Mg4ZnCdO6 [C2/m] / PBEsol / mean distance from Zn to its 6 nearest neighbours: 2.160 Å / mean distance from Cd to its 6 nearest neighbours: 2.272 Å
Mg9Zn2CdO12 [C2/m] / PBE / mean distance from Zn to its 6 nearest neighbours: 2.197 Å / mean distance from Cd to its 6 nearest neighbours: 2.291 Å